gaseous MoCp2Br, name: bromobis(cyclopentadienyl)molybdenum
functional: binary-encounter-Bethe (BEB) theory on G0W0 levels//ωB97X-D3(BJ)
remark: not checked against measurements
total ionization cross section at an incident electron energy of 50 eV: 34.9 Å²
total ionization cross section at an incident electron energy of 70 eV: 35.9 Å²
total ionization cross section at an incident electron energy of 100 eV: 34.3 Å²
total ionization cross section at an incident electron energy of 200 eV: 26.5 Å²
total ionization cross section at an incident electron energy of 500 eV: 15.3 Å²
total ionization cross section at an incident electron energy of 1000 eV: 9.20 Å²

interstitial H in a non-crystalline In-Ga-Zn mixed oxide (In:Ga:Zn = 3:2:1 by moles of metal), N = 174 atoms, sample 3, EF − E_CBM = 0, with respect to ½H2
functional: HSE
remark: a learned potential made the glass; not checked against measurements; includes a lasting rearrangement of the glass
formation energy of a hydroxyl with two nearby trapped electrons at the most stable site in charge state -1: 0.53 eV

polar orthorhombic (Pca21) ZrO2 with Mg on 6.25% of the cation sites and Ta on 12.5% of the cation sites, stress-free, one quasi-random Zr26Ta4Mg2O64 cell, uniform polarization reversal with oxygen crossing the cation planes, through Pbcm
functional: r2SCAN+rVV10
mean anion displacement between the two polarization states, relative to the cations: 0.714 Å
Z* of an anion averaged over its travel: -2.02 e

monoclinic HfO2 (P21/c), Ba on Hf's site
functional: HSE
nearest-neighbor Ba-O distance (charge state +2): 2.34 Å
off-center displacement of Ba (charge state +2): 0.72 Å
nearest-neighbor Ba-O distance (charge state 0): 2.34 Å
off-center displacement of Ba (charge state 0): 0.54 Å

Si0.5Ge0.5(100) p(2×2) buckled-dimer surface with 3.3 O atoms nm⁻² adsorbed on the initially clean surface, A = 1.23 nm² per surface cell
functional: HSE06//r2SCAN+rVV10
remark: a rebuilt layer, which a real surface needn't reach; one random arrangement of the alloy; r2SCAN+rVV10 missed its lab check on level shifts
valence band maximum of the slab's upper half relative to vacuum: -5.61 eV
lowest unoccupied eigenvalue of the upper half of the slab, aligned to the vacuum level: -4.43 eV

Ni(acac)2-based thermal ALD of nickel on nickel (111) with Al(CH3)3 as the reactant gas, doses: 10 Pa for 2 s then 100 Pa for 10 s, with 5 s purges, acac: acetylacetonate
functional: a mean-field microkinetic model on optB88-vdW//rev-vdW-DF2 (worse than guessing on published processes)
remark: this model missed its lab check; the model has no sink for the precursor's carbon, so any that stays limits growth; the cycles deposit an excess of the co-reactant's metal, with solid C favoured; the co-reactant alone keeps depositing its own metal
net growth per cycle (GPC) of Ni at 300 °C: 0.00 atoms/nm²
net growth per cycle (GPC) of Ni at 400 °C: 0.00 atoms/nm²

Hf0.5Zr0.5O2 + 3.12 at.% Al + 3.12 at.% P (cation basis), orthorhombic Pbca, antipolar, zero pressure, one Hf15Zr15AlPO64 SQS
functional: HSE06 on r2SCAN+rVV10 geometries
remark: not checked against measurements
total energy difference with respect to the polar Pca2_1 polymorph: 9.1 meV per formula unit

zero-bias MIM junction of FE HfO2(111) (Pca2_1) with Ru(0001) on both sides, 6 cation planes thick, hcp Ru strained to fit the film, abrupt single-domain model, polarization counted from cubic fluorite, with 1/2 O removed and 1/2 F added for each outermost cation at its top interface, polarized toward the top interface, planes counted from the interface that the polarization points away from
functional: r2SCAN+rVV10
remark: not checked against measurements
LDOS at EF (cation plane 1): 0.12 per eV per cation
LDOS at EF (cation plane 2): 0.0059 per eV per cation
LDOS at EF (cation plane 3): 0.00030 per eV per cation
LDOS at EF (cation plane 4): 0.00034 per eV per cation
LDOS at EF (cation plane 5): 0.0080 per eV per cation
LDOS at EF (cation plane 6): 0.20 per eV per cation

amorphous In-Zn oxide (In:Zn = 1:1), O atom (of a hydroxyl; neighbours In at 2.19 Å (which has 6 O), In at 2.22 Å (6 O); H at 0.974 Å; 0.97 Å from the defect) at interstitial H (charge -1; as a hydroxyl; nearest metals Zn at 2.6 Å, Zn at 2.6 Å, In at 2.7 Å, In at 2.7 Å and Zn at 3.0 Å)
functional: r²SCAN
remark: such values missed their lab check; a learned potential made the glass; it may ionize in a larger cell; metals trap two of the electrons, and in HSE06 such forms are almost never as stable as charge +1; includes a lasting rearrangement of the glass
¹⁷O quadrupolar coupling constant C_Q: 6.79 MHz
quadrupolar asymmetry: 0.64

RuCp2 adsorbed on bare monoclinic ZrO2(001), coverage 0.93 × 10¹⁴ cm⁻², molecular state
functional: RPBE-D3//r2SCAN+rVV10
remark: not checked against measurements; the surface is metastable, as it has a lower form; a bond of the surface opens
E_ads (negative for stable adsorption): -0.89 eV

vapor-phase conversion of PtHCl(CO)2 and SiH4 into PtH2(CO)2 and SiH3Cl by exchange of ligands
functional: ωB97X-D3(BJ)
molar entropy of the transition structure for elementary step 1 of 2 on the singlet PES relative to the separated reactants (298 K, 1 bar): -147.5 J/(mol K)
ΔZPE‡ relative to separated reactants (singlet path, step 1 of 2): 5.3 kJ mol⁻¹

vapor-phase conversion of HfI4 and Ga(CH3)3 into Hf(CH3)I3 and Ga(CH3)2I by exchange of ligands
functional: collision-limit rate theory on CCSD(T)//ωB97X-D3(BJ)
remark: not checked against measurements; no saddle was found, and the real rate may be far lower
upper bound on log10(k∞/cm³ molecule⁻¹ s⁻¹) at 100 °C: -11.3
upper bound on log10(k∞/cm³ molecule⁻¹ s⁻¹) at 200 °C: -10.6
upper bound on log10(k∞/cm³ molecule⁻¹ s⁻¹) at 300 °C: -10.1
upper bound on log10(k∞/cm³ molecule⁻¹ s⁻¹) at 400 °C: -9.9